Computed values

Compound, Space group, System, Theory, Remark, Result
rhombohedral PbMgSeTe, "R3m, No. 160", -, DFT (PBEsol), -, hole mass (harmonic mean over directions) 0.274 m_e
trigonal Ga2ScB3N6, "P3m1, No. 156", -, DFT (PBE), -, formation energy -0.5 eV per atom
orthorhombic Hf2SnO6, "Immm, No. 71", -, DFT (PBE), -, volume 11 Å³ per atom
orthorhombic PdNiSn2, "Pmc21, No. 26", +3% axial strain along [010] at fixed cross-section, DFT (PBE), -, density of states within about 0.2 eV of the Fermi level 0.298 states/eV per atom
trigonal ScCu2GaO4, "P-3m1, No. 164", "biaxial ε_∥ = +1.5%, (0001) plane", DFT (PBE), without LO-TO splitting, highest zone-center phonon frequency 709 cm⁻¹
Cs2InYBr6, Fm-3m, on the lattice of Cs2NaYBr6, DFT (PBEsol), -, calculated band gap 1.9 eV
monoclinic MnFe3, "C2/m, No. 12", -, MEAM (force field), doubtful, bulk modulus 163 GPa
HgCdSe2, P63mc, -, DFT (PBEsol), -, bulk modulus 52 GPa
orthorhombic CuCrTiS4, "Imma, No. 74", -, DFT (r2SCAN), -, net magnetic moment 0.4 μB per atom
hexagonal Mn3Ni3GeP2, "P-6, No. 174", -, DFT (PBE), -, density 7.340 g/cm³; mean distance to the nearest neighbour 2.298 Å; lattice constant a 5.975 Å; lattice constant c 3.479 Å; mean distance from the Ge site to its 3 nearest neighbours 2.319 Å
NaLi3H4, Pmmm, "+1.5% biaxial strain in the (100) plane, other dimensions held", DFT (PBEsol), -, mean electron effective mass 0.36 electron masses
tetragonal TlInSSe, "P4/mmm, No. 123", "biaxial ε_∥ = +3.6%, (100) plane", DFT (PBE), -, lattice constant c 6.059 Å; density 6.747 g/cm³; mean distance to the nearest neighbour 2.960 Å; shortest distance from Se to its first shell of neighbours 2.960 Å; longest distance from Se to its first shell of neighbours 3.029 Å; strain normal to the (100) plane -3.449 %
rhombohedral BiNiO3, "R3c, No. 161", "biaxial ε_∥ = +1.6%, (0001) plane", revPBE, -, volume 12 Å³ per atom
monoclinic Ti4CoNi3Si4, "Pm, No. 6", "biaxial ε_∥ = +2%, (001) plane", DFT (PBE), -, longest distance from Si to its first shell of neighbours 2.684 Å; strain normal to the (001) plane -1.447 %
monoclinic HfSnCl8, "P2, No. 3", -, DFT (LDA), -, volume 25 Å³ per atom
orthorhombic Pb3ZrTi2O9, "Cmm2, No. 35", -, r2SCAN+rVV10, -, calculated band gap 2.6 eV